First-principles data

MoN6Ta2W3 (No. 8), neutral point defect W_Ta (site 2 of 2), 36 atoms per supercell, pure elements as reference | PBEsol | formation energy 1.9 eV